Computed values

compound; symmetry; theory; formation energy [eV/atom]
InMnPdRh; I4̄m2, #119; DFT-r2SCAN; -0.56
Fe₆NiRh; Cmmm, #65; DFT-r2SCAN; -0.09
K₅O₄Rh; Pmmn, #59; DFT-r2SCAN; -1.23
Fr₂Se₂Zn; Ibam, #72; r²SCAN+rVV10; -1.20